First-principles data

Task: estimate the HSE06+D3(BJ) result for VIn7Se8 in Pm (middle pair).
Answer: calculated largest eigenvalue gap in the neighborhood of the Fermi level 0.935 eV, calculated energy separation between the highest filled and lowest empty states 0.935 eV, cell spin magnetic moment 4 μB and maximum local spin moment 2.084 μB

Q: What does HSE06+SOC give for Cd₄MnSe₄Te in I4̄?
A: The calculated largest eigenvalue gap in the neighborhood of the Fermi level is 1.371 eV, the calculated energy separation between the highest filled and lowest empty states is 1.371 eV, the maximum local spin moment is 4.479 μB and the largest orbital moment magnitude on any atom is 0.005 μB.

Q: What does HISS give for neutral Cs on the Rb site in CsRbTe₃ in Cc (supercell size: 30 atoms)?
A: The calculated largest eigenvalue gap in the neighborhood of the Fermi level is 1.312 eV and the calculated energy separation between the highest filled and lowest empty states is 1.312 eV.

Task: estimate the TPSS result for P on the N site in BN in F4̄3m (site fraction 1/27).
Answer: calculated largest eigenvalue gap in the neighborhood of the Fermi level 3.791 eV and calculated energy separation between the highest filled and lowest empty states 3.791 eV
As measured, undoped BN (cubic, F-43m) has a band gap of 6.4 eV.